First-principles data

Compound; Case; Method; Remark; Lu 4d core-level shift with respect to Lu_Hf in the -1 charge state [eV]
monoclinic HfO2; zirconium at the hafnium position adjacent to lutetium at the hafnium position, charge -1, atom: Lu with 7 O at 2.15 to 2.33 Å, part of the defect; PBEsol ΔSCF on r2SCAN geometries; such values missed their lab check, which had only other elements; 0.03